With HSE06, we obtain for Al substituting for Si (site 3 of 3) in Co2Ni3Si10 (space group I4/mmm) (2.5% Al) an electronic density of states near the Fermi level (within about 0.4 eV) of 0.132 states/eV per atom. Calculations on a two-dimensional crystal of PtSSe (space group C2/m) (1L) with HSE06+D3 yield a calculated smallest valence-to-conduction band gap at the same k-point of 2.360 eV.